Task: estimate the DFT (r2SCAN) result for W diffusion along the (101̄3)[12̄10] symmetric tilt grain boundary in hcp Ru (remark: this method missed its lab check).
Answer: segregation energy from its most stable site in bulk Ru (negative if bound) -0.28 eV